Calculated properties

| Crystal | Symmetry | System | Functional | Remark | Shortest Co–N separation, defect charge +2 [Å] |
|---|---|---|---|---|---|
| wurtzite InN | P63mc | interstitial Co | HSE06 | this charge state isn't settled | 1.88 |